DFT results

| compound | space group | method | remark | magnetization M [μB/atom] |
|---|---|---|---|---|
| Cs2NaVF6 | R-3m | DFT (r2SCAN) | - | 0.00 |
| LuMnZrF9 | P3m1 | DFT (r2SCAN) | - | 0.42 |
| K2NpO4 | I4/mmm | DFT (r2SCAN) | - | 0.00 |
| Y2MgMnO6 | P21/c | r2SCAN+U | the magnetic order is undecided | 0.30 |